First-principles data

Crystal  Space group  Theory  Remark  Enthalpy of mixing ΔH_mix from the Ibam end members Ag₃LiS₂ and Ag₃InS₂ [meV atom⁻¹]
orthorhombic InLiAg₆S₄  I222  LAK  doubtful: it includes the strain energy of another functional's geometry  6.483